Sc2GeSe4 (Fd-3m); GAM; effective mass of electrons: 0.74 m_e
AgSrTeI (P4/nmm); r2SCAN; effective mass of electrons: 0.26 m_e
Bi2Ge2O7 (Fd-3m), +2.4% uniaxial strain along [001], other dimensions held; r2SCAN; effective mass of electrons: 0.55 m_e
BAl3P4 (Amm2); r2SCAN (remark: doubtful); effective mass of electrons: 0.52 m_e
NbHf2AlO8 (I-4m2); PBEsol; effective mass of electrons: 1.20 m_e
TaSr2NO3 (Immm), at 4 GPa; HSE06 (remark: doubtful); effective mass of electrons: 0.28 m_e
Li5PS4Cl2 (Amm2), -1.5% uniaxial strain along [010]; LDA; effective mass of electrons: 1.22 m_e
C7H3ClN2O2 (P-1), +2.25% biaxial strain in the (001) plane; r²SCAN+rVV10; effective mass of electrons: 8.15 m_e
Mg4HgTe5 (R3m); PBEsol; effective mass of electrons: 0.09 m_e
PdK2Se2 (Cmc21); LDA; effective mass of electrons: 0.60 m_e
Pt2TiHfS8 (P2/m); rev-vdW-DF2 (remark: doubtful); effective mass of electrons: 0.46 m_e
SnNa2MgS4 (P-42m), on the lattice of MgAg2SnS4; SOGGA; effective mass of electrons: 0.29 m_e
Ga2B2N3As (Imm2), on the lattice of Al2B2N3As; HLE16 (remark: doubtful); effective mass of electrons: 0.80 m_e
perovskite ZnKF3; r2SCAN; effective mass of electrons: 0.46 m_e
TaSrAsO6 (P312); HSE06; effective mass of electrons: 0.62 m_e
ZrAg2Cs2Se4 (P1); r2SCAN; effective mass of electrons: 1.23 m_e
stannite-type InMn2CuSe4, +0.5% uniaxial strain along [110]; HSE06; effective mass of electrons: 0.20 m_e
MnCuNaSe2 (Cm), +1.6% biaxial strain in the (001) plane, other dimensions held; PBEsol; effective mass of electrons: 0.17 m_e
BiCdAsO5 (P-1), +3% biaxial strain in the (001) plane, other dimensions held; PBEsol; effective mass of electrons: 1.22 m_e
C6H8O4 (P1), at 4 GPa; r²SCAN+rVV10 (remark: doubtful); effective mass of electrons: 2.33 m_e
TiMgO3 (P4mm); LDA (remark: doubtful); effective mass of electrons: 0.83 m_e
BiInNa2I6 (R3), +1% biaxial strain in the (0001) plane; r2SCAN (remark: doubtful: the result may have an error that comes from the set-up or the analysis); effective mass of electrons: 0.66 m_e
RbCsH2Cl4 (I422), at 1 GPa; BEEF-vdW; effective mass of electrons: 0.46 m_e
Sn4TiS8Se2 (C2/m); r²SCAN+D3(BJ); effective mass of electrons: 1.15 m_e
MoO3-II (P21/m), +4.5% shear strain between [100] and [010]; rev-vdW-DF2 (remark: doubtful: two programs disagree under rev-vdW-DF2); effective mass of electrons: 1.00 m_e
In2Te2S3 (C2/m); TASK; effective mass of electrons: 0.24 m_e
Al2TiO5 (Pnnm), +2% biaxial strain in the (010) plane; r2SCAN; effective mass of electrons: 2.33 m_e
CoPTe (P213); r2SCAN; effective mass of electrons: 2.61 m_e
C14H12F4Br2N2 (P21/c); rVV10 (remark: doubtful: two programs disagree under rVV10); effective mass of electrons: 2.93 m_e
Cd3ZnSeTe3 (Amm2); HSE06; effective mass of electrons: 0.11 m_e
Ga4TeS3 (Pm), +2.25% shear strain between [100] and [010]; r²SCAN+D3(BJ) (remark: doubtful); effective mass of electrons: 0.25 m_e
C6H14Se5 (C2), at 3 GPa; rVV10; effective mass of electrons: 0.85 m_e